a-InGaO (In:Ga = 1:1), Ga atom (neighbours O at 1.86, 1.87, 1.88 and 1.94 Å; nearest metal Ga at 2.81 Å; 1.96 Å from the defect) at an O vacancy (charge +1; the missing O was bonded to 1 In and 2 Ga; nearest metals Ga at 1.9 Å, Ga at 2.0 Å, In at 2.5 Å, In at 2.9 Å and Ga at 3.2 Å) by r2SCAN meta-GGA (remark: not checked against measurements; a learned potential made the glass; it may ionize in a larger cell; this method's Ga and In couplings were 30 to 70% too small in two measured radicals; the isotropic part lacks core polarization; this form is never the stable one in HSE06) -> ⁶⁹Ga isotropic HFC constant 233 MHz, smallest-magnitude principal component of the ⁶⁹Ga HFC tensor 210 MHz, ⁶⁹Ga hyperfine coupling A$_{yy}$ (intermediate-magnitude principal value) 215 MHz, ⁶⁹Ga hyperfine principal value (largest in magnitude) 274 MHz
wurtzite GaN with Si on 18.8% of the cation sites and compensating vacancies on 6.25% of the cation sites, stress-free, one quasi-random Ga36Si9N48 cell, uniform polarization reversal through the layered hexagonal structure by DFT-LDA (remark: not checked against measurements) -> energy barrier for polarization reversal 410.8 meV per formula unit, energy of the polarization-reversed state with respect to the starting state, for a fixed dopant arrangement 9.5 meV per formula unit, c-axis spontaneous polarization, half the polarization change on switching 141.3 μC/cm2